| Compound | Space group | Theory | Average distance d_avg from W to the 6 nearest atoms [Å] |
|---|---|---|---|
| Sn3WO8 | Immm | r2SCAN | 2.006 |